DFT results

Within r2SCAN, the (100) surface of Pd2Au3Ag (space group C2/m) (11.6 Å film) (remark: doubtful) is found to have a DOS within ~0.2 eV of EF of 0.387 states/eV per atom.